Calculated properties

CaMgF4 (space group Cmmm), (010) surface, 7.1 Å film / PBEsol / electron affinity (EA) 2.58 eV